Calculated properties

When the interface between AlScO<sub>3</sub> and 4H-SiC is calculated with dielectric-dependent PBE0 (remark: a learned potential made the glass), the theoretical energy gap of the insulator is 6.533 eV.